Computed values

Compound & Symmetry & Case & Theory & Remark & Result \\
\hline
CV2 & P-3m1 & Ag substituting for V, 1 in 18 & mBEEF & - & near-Fermi-level density of states (DOS, window half-width ≈ 0.4 eV) 0.520 states/eV per atom \\
CdHg4S2Se3 & Imm2 & - & HISS & - & calculated smallest direct gap 0.660 eV \\
orthorhombic RuB$_{2}$ & - & calcium dopant on a ruthenium site, substitution level 1/8 & r²SCAN+SOC & doubtful: it includes the strain energy of another functional's geometry & ΔE$_{sub}$ 4.58 eV \\
BaGeAs & - & (11-20) film, about 9 Å thick, with P for the outermost As & HSE06 hybrid DFT & - & calculated E$_{g}$ 0.00 eV \\
Ag1 S1 Se1 Y1 & R-3m, no. 166 & (0001) slab, 10.9 Å thick film & HSE06 hybrid DFT & - & electron affinity χ 4.20 eV \\
Ca1 Mn1 O1 S1 & Cmc2$_{1}$, no. 36 & (100) slab, 3.7 Å thick film & DFT (PBEsol) & not the ground state; doubtful: the cells may differ in a second way, such as a distortion that only some of them made, so their differences needn't come from the stated change & electron affinity χ 3.02 eV \\
Co3 Fe6 Ni2 Pt1 & Imm2, no. 44 & neutral cobalt-on-nickel antisite (next to 4 Co and 8 Fe), relative to the pure elements, supercell of 36 atoms & r2SCAN meta-GGA & doubtful: it includes the strain energy of another functional's geometry & defect formation energy 0.22 eV \\
Cu1 Ga1 Pt2 & I4/mmm, no. 139 & (100) slab, 6.0 Å thick film & r2SCAN meta-GGA & - & E$_{vac}$ − E$_{F}$ 4.95 eV \\